Computed values

GGA-PBEsol run on Ni2Pd3AuZn6 [I4mm] (remark: doubtful: the cell and its end members may not have kept one structure) finished: energy relative to the composition-weighted average of NiAu2Zn3 and NiPd2Zn3 in their P4/mmm forms = -5.678 meV atom⁻¹